formula & symmetry & case & method & result \\
\hline
Cs3Rb3Bi2 & P3m1 & -0.8% biaxial strain in the (0001) plane & PET-OMAD-S (machine-learned potential) & energy relative to the unstrained cell 0.502 meV/atom; mean in-plane stress, positive in tension -0.193 GPa \\
bcc molybdenum & - & +2.4% axial strain in the [001] direction & PET-MAD-S 1.6 (machine-learned potential) & energy relative to the unstrained cell 6.869 meV/atom; uniaxial stress, positive in tension 5.865 GPa \\
TaMoNiAl & F-43m, #216 & +1.5% axial strain in the [001] direction & SevenNet-0 (machine-learned potential) & energy relative to the unstrained cell 0.484 meV/atom; uniaxial stress, positive in tension 0.673 GPa \\
PbSn$_{2}$Se$_{3}$ & Immm, #71 & +2.25% biaxial (001) strain at constant perpendicular cell length & HSE06 hybrid DFT & energy relative to the unstrained cell 8.743 meV/atom; mean in-plane stress, positive in tension 2.356 GPa \\